Simulation summary

clean Al(100) surface after addition of 0.8 F/nm², recoil ejection of Al from the surface, Al given 4.996 eV along the outward surface normal, 8 Al-Al and 1 Al-F bonds to the rest of the surface, Δz = 1.16 Å below the highest atom, 1.27 nm² cell, 0 K, single run by r²SCAN molecular dynamics => peak restoring force on Al 2.34 eV/Å, upward displacement of the Al atom at maximum force 0.52 Å, polar angle of the outgoing velocity as the Al comes free 37 °, in-plane E_k of the Al recoil as it escapes the surface 0.27 eV, total kinetic energy of the slab atoms at the moment the Al comes clear 0.23 eV, maximum atomic displacement in the slab as the Al atom clears the surface 1.90 Å